Mg2Pt3Ge (#166) by r2SCAN meta-GGA -> reflectance (450 nm) 58 %, reflectance (550 nm) 63 %, reflectance (633 nm) 61 %, reflectance (650 nm) 62 %
Ba2PdPt2 (#71) by r2SCAN meta-GGA -> reflectance (450 nm) 42 %, reflectance (550 nm) 43 %, reflectance (633 nm) 42 %, reflectance (650 nm) 43 %
Ti3TaC4 (#65) by r2SCAN meta-GGA -> reflectance (450 nm) 45 %, reflectance (550 nm) 44 %, reflectance (633 nm) 41 %, reflectance (650 nm) 40 %
Ba5YO6 (C2/m) by r2SCAN meta-GGA -> reflectance (450 nm) 8 %, reflectance (550 nm) 4 %, reflectance (633 nm) 2 %, reflectance (650 nm) 2 %
Ti4SnP2S (#187) by r2SCAN meta-GGA -> reflectance (450 nm) 43 %, reflectance (550 nm) 46 %, reflectance (633 nm) 54 %, reflectance (650 nm) 56 %
Y2Ir3PdGa4 (#115) by r2SCAN meta-GGA -> reflectance (450 nm) 56 %, reflectance (550 nm) 53 %, reflectance (633 nm) 52 %, reflectance (650 nm) 54 %
Mg3Zn2Ga9 (#71) by r2SCAN meta-GGA -> reflectance (450 nm) 78 %, reflectance (550 nm) 78 %, reflectance (633 nm) 75 %, reflectance (650 nm) 75 %
BaMgIn11 (#12) by r2SCAN meta-GGA -> reflectance (450 nm) 83 %, reflectance (550 nm) 82 %, reflectance (633 nm) 82 %, reflectance (650 nm) 82 %